Simulation summary

r²SCAN gives Cu24MnSn3W4S32 (I-42m) an incompressibility of 81 GPa. r²SCAN gives Zr6CO2 (P-31m) an incompressibility of 166 GPa. r²SCAN predicts that PrMg2Ni7Al2 (R-3m) has an incompressibility of 124 GPa. r2SCAN+U predicts that MnAs₂O₆ (P-31m) has an incompressibility of 153 GPa. r²SCAN predicts that CuRu₄₇Co₁₆ (Cm) has an incompressibility of 285 GPa. r²SCAN predicts that InNiMg (P6₃/mmc) has an incompressibility of 88 GPa. r²SCAN gives Re₂LaSi₂ (Imma) an incompressibility of 149 GPa. r²SCAN predicts that Hg₃Ca₄Sb (I4/mmm) has an incompressibility of 42 GPa. r2SCAN+rVV10 gives Zr₃SiN (Cmcm) an incompressibility of 173 GPa. r²SCAN gives In₃Ag₄Li (P-1) an incompressibility of 70 GPa. r2SCAN+rVV10 gives CoGa3(NO2)4(NO3)16 (C2) an incompressibility of 20 GPa. PBEsol gives PdZrSi (Pnma) an incompressibility of 178 GPa. r2SCAN+rVV10 gives CoHg8As7P8 (P1) an incompressibility of 34 GPa. r²SCAN gives Ga7AlO12 (P-1) an incompressibility of 185 GPa. r²SCAN gives Th₃LaS₄ (C2/m) an incompressibility of 112 GPa. PBEsol gives Fe₇Ge₃ (R-3m) an incompressibility of 222 GPa. r²SCAN gives VDyO₃ (Pnma) an incompressibility of 203 GPa. r²SCAN predicts that Fe₄V (Fmmm) has an incompressibility of 172 GPa. r2SCAN+rVV10 gives AlTeI (P2₁/c) an incompressibility of 17 GPa. r²SCAN predicts that Al₂Pd (Fm-3m) has an incompressibility of 121 GPa. r²SCAN predicts that Er2Ni3Si5 (Ibam) has an incompressibility of 148 GPa. r2SCAN+rVV10 predicts that Rb2PbO2 (P-1) has an incompressibility of 24 GPa. r²SCAN gives Al₅Mn₂₄ (I-43m) an incompressibility of 74 GPa. r²SCAN gives Li₈Te₂O₉ (P-1) an incompressibility of 55 GPa. r²SCAN gives L12 Cu3Al (Pm-3m) an incompressibility of 152 GPa. r2SCAN+U gives GaFeMgO₄ (P4₁22) an incompressibility of 191 GPa. PBEsol gives Hf4NiGe4 (C2/m) an incompressibility of 153 GPa. r²SCAN predicts that AlFe₂ (C2/m) has an incompressibility of 152 GPa. r²SCAN predicts that CdPd₅FeMn (P4/mmm) has an incompressibility of 157 GPa. r2SCAN+U+rVV10 gives pyroxene MnCaGe₂O₆ an incompressibility of 105 GPa. r²SCAN gives CoCO₃ (cobalt carbonate) (R-3c) an incompressibility of 136 GPa. In the lab, it shows a bulk modulus of 125 GPa. r²SCAN predicts that CdDy₅ (C2/m) has an incompressibility of 42 GPa.